Computed values

* Y3Sc2InN6 (space group C2/m, monoclinic), +3.6% [010] uniaxial strain: r²SCAN strain energy 13.10 meV atom⁻¹, axial stress under uniaxial loading (tensile positive) 8.260 GPa
* 15R-silicon carbide, -0.8% (11-20) biaxial strain: PBEsol strain energy 2.286 meV atom⁻¹, average in-plane stress (σxx + σyy)/2 (tensile > 0) -4.472 GPa
* MgTa2O6 (space group P42/mnm), -0.8% uniaxial strain along [110]: r²SCAN strain energy 0.867 meV atom⁻¹, axial stress under uniaxial loading (tensile positive) -3.062 GPa
* Ga2AlAsSb2 (space group P3m1, trigonal), +1.5% [0001] uniaxial strain: HSE06 strain energy 2.103 meV atom⁻¹, axial stress under uniaxial loading (tensile positive) 1.649 GPa
* WSTe (space group P-3m1, trigonal), +0.8% (0001) biaxial strain: PET-MAD-S 1.6+D3(BJ) (machine-learned potential) strain energy 1.521 meV atom⁻¹, average in-plane stress (σxx + σyy)/2 (tensile > 0) 1.382 GPa
* SrCaCdAsSb (space group Cmc2_1, orthorhombic), +1% [100] uniaxial strain: MS0 strain energy 0.675 meV atom⁻¹, axial stress under uniaxial loading (tensile positive) 0.772 GPa
* Ga5AlP2As4 (space group R3, rhombohedral), +3.6% strain along [1-100], no Poisson relaxation: GAM strain energy 10.45 meV atom⁻¹, axial stress under uniaxial loading (tensile positive) 4.038 GPa
* Ba2YAg5S6 (space group C2/m, monoclinic), +1% (010) biaxial strain: r²SCAN strain energy 1.505 meV atom⁻¹, average in-plane stress (σxx + σyy)/2 (tensile > 0) 1.024 GPa
* Ruddlesden-Popper barium orthostannate (space group I4/mmm, tetragonal), +1% [001] uniaxial strain: r²SCAN strain energy 0.727 meV atom⁻¹, axial stress under uniaxial loading (tensile positive) 1.527 GPa
* Sn3S4Se2 (space group C2/m, monoclinic), -1.5% [010] uniaxial strain: rVV10 strain energy 1.664 meV atom⁻¹, axial stress under uniaxial loading (tensile positive) -1.450 GPa
* GaAlAsSb (space group R3m, rhombohedral), shear strain of +3% between the [11-20] and [0001] directions: r²SCAN strain energy 2.455 meV atom⁻¹, tangential stress 1.008 GPa
* Ge3Si6C (space group Cm, monoclinic), -3% [001] uniaxial strain: r²SCAN strain energy 11.36 meV atom⁻¹, axial stress under uniaxial loading (tensile positive) -6.460 GPa
* PbSnSSe (space group P2/m), +1.6% biaxial strain in the (010) plane: r²SCAN strain energy 3.913 meV atom⁻¹, average in-plane stress (σxx + σyy)/2 (tensile > 0) 1.480 GPa
* AgAlSiS4 (space group I-4, tetragonal), +1% (001) biaxial strain: r²SCAN strain energy 0.511 meV atom⁻¹, average in-plane stress (σxx + σyy)/2 (tensile > 0) 0.368 GPa
* Ti6O (space group P-31m, trigonal), +3.6% strain along [0001], no Poisson relaxation: PET-OMat-S (machine-learned potential) strain energy 13.37 meV atom⁻¹, axial stress under uniaxial loading (tensile positive) 7.552 GPa
* TiSi3C4 (space group Amm2, orthorhombic), +2% (001) biaxial strain: r²SCAN strain energy 9.309 meV atom⁻¹, average in-plane stress (σxx + σyy)/2 (tensile > 0) 6.694 GPa